Calculated properties

We ran hybrid DFT (HSE06) on Cs2PtF6 (P-3m1) and found that its computed least direct gap is 4.97 eV, its computed band gap with spin-orbit coupling is 4.71 eV and its computed least direct gap with spin-orbit coupling is 4.73 eV.